[r2SCAN] Au2CuMg2Sc2Zn (P-4m2): E_form = -0.53 eV atom⁻¹
[r2SCAN] Ba2PdRh3Sb4 (P-4m2): interband imaginary permittivity ε″ at 3 eV = 6.6, interband imaginary permittivity ε″ at 5 eV = 8.5